Simulation summary

| crystal | symmetry | system | theory | remark | result |
|---|---|---|---|---|---|
| Sr2TeSeV4O16 | C2/m | - | hybrid DFT (HSE06) | doubtful: it includes the strain energy of another functional's geometry | energy of mixing from SrTeV2O8 and SrSeV2O8 in the C2/m structure 2.878 meV/atom |
| cubic Ge7C | P-43m, cubic | point defect V(Ge)[0] (next to 1 C), 32-atom cell, C-rich | optB88-vdW | doubtful: it includes the strain energy of another functional's geometry | formation energy 1.45 eV |